Within ωB97M-V//r2SCAN+rVV10, the reaction O-H* + HfCp(NMe2)3 → O-Hf(C5H5)(NMe2)2* + HNMe2 (HfCp(NMe2)3 = (cyclopentadienyl)tris(dimethylamido)hafnium) at a full inhibitor layer of 1,2,4-triazole (bound by triazole + OH* → C2H2N3* + H2O; 4.2 per nm²) on amorphous HfO₂ surface bearing 6.7 OH groups per nm² (1.19 nm² cell) (remark: not checked against measurements; a surface atom is drawn up, over an unknown barrier; one patch of a glass that a learned potential made) is found to have an E(adsorbed products) − E(separated reactants) of -0.52 eV and an overall energy change of reaction from isolated reactants to isolated products of 0.08 eV.
Within optB88-vdW//r2SCAN+rVV10, the reaction [CH3O]* + Mo(cht)(CO)3 → [CH3O]Mo(cht)(CO)2* + CO (Mo(cht)(CO)3 = tricarbonyl(cycloheptatriene)molybdenum) at a full inhibitor layer of trimethoxy(propyl)silane (bound by Si(nPr)(OMe)3 → SiC5H13O2* + CH3O*; 1.7 per nm²) on bare TiN(100) slab (1.78 nm² cell) (remark: not checked against measurements; a spectator ligand has slipped on or left its metal) is found to have an E(adsorbed products) − E(separated reactants) of 0.85 eV.
The reaction Ru(acac)2(CO)2 → C12H13O6Ru* + H* (by C-H scission; Ru(acac)2(CO)2 = bis(acetylacetonato)dicarbonylruthenium) on clean copper (111) surface (1.48 nm² cell) was studied in r2SCAN+rVV10 (remark: not checked against measurements), where its ΔE, separated reactants → adsorbed products, annealed surface equals -1.16 eV.
The reaction MoO2Cl2 → MoO2Cl2* (between the inhibitors) at a full inhibitor layer of CF3C2H4SH (bound by CF3C2H4SH → C3H4SF3* + ½ H2; 5.9 per nm²), less one molecule per cell, on clean molybdenum (110) surface (1.54 nm² cell) was studied in optB88-vdW//r2SCAN+rVV10 (remark: not checked against measurements; the reference layer relaxed to a lower form), where its E(adsorbed products) − E(separated reactants) equals -2.59 eV.
Within optB88-vdW//r2SCAN+rVV10, the reaction Ru(tmm)(CO)3 → Ru(tmm)(CO)2* + CO* (Ru(tmm)(CO)3 = tricarbonyl(trimethylenemethane)ruthenium) on (110)-oriented W with a (2×1) superstructure of O in threefold hollows (one O per two surface W atoms) (1.13 nm² cell) (remark: not checked against measurements) is found to have an E(adsorbed products) − E(separated reactants) of -0.97 eV.
Within rev-vdW-DF2//r2SCAN+rVV10, the reaction RuCp2 → C10H9Ru* + H* (by C-H scission, and then H2O leaves to the gas, taking the surface's OH with it; RuCp2 = bis(cyclopentadienyl)ruthenium) on model native oxide of Mo: a-MoO₃, 4.1 OH nm⁻² (1.46 nm² cell) (remark: not checked against measurements; a structure isn't fully relaxed; one patch of a glass that a learned potential made) is found to have an overall energy change of reaction from isolated reactants to isolated products of 0.77 eV.
The reaction [C3H4F3S]* + Ru(tmm)(CO)3 → [C3H4F3S]Ru(tmm)(CO)2* + CO (Ru(tmm)(CO)3 = tricarbonyl(trimethylenemethane)ruthenium) at a full inhibitor layer of CF3C2H4SH (bound by CF3C2H4SH → C3H4SF3* + ½ H2; 5.7 per nm²), less one molecule per cell, on clean ruthenium (0001) surface (1.57 nm² cell) was studied in r2SCAN+rVV10 (remark: not checked against measurements; other bonds change too; the reference layer relaxed to a lower form), where its E(adsorbed products) − E(separated reactants) equals -0.56 eV.
The reaction OMe* + MoOCl4 → MoOCl4(OMe)* (bound by one of its O in the place of that OMe) on α-cristobalite SiO2(101) with 4.9 OCH3 per nm² (1.63 nm² cell) was studied in ωB97M-V//r2SCAN+rVV10 (remark: not checked against measurements), where its E(adsorbed products) − E(separated reactants) equals -0.16 eV.